{"formula": "Cs3RbS2", "sg": "P-4m2", "xc": "SCAN+rVV10", "calculated band gap [eV]": 2.13}
{"formula": "hexagonal YRu2Cd3", "sg": "P6/mmm, no. 191", "case": "external pressure of 10 GPa", "xc": "HSE06 hybrid DFT", "calculated band gap [eV]": 0.00}
{"formula": "alpha-Bi", "case": "+1.5% strain along the [11-20] axis, no transverse cell relaxation", "xc": "HSE06 hybrid DFT", "calculated band gap [eV]": 0.00, "measured": "unstrained Bi (R-3m): smallest direct gap 0.01 eV (0 K, L-point gap of a semimetal, indirect band overlap)"}
{"formula": "monoclinic Y2CoIr2Rh", "sg": "C2/m, no. 12", "xc": "DFT-LDA", "calculated band gap [eV]": 0.00}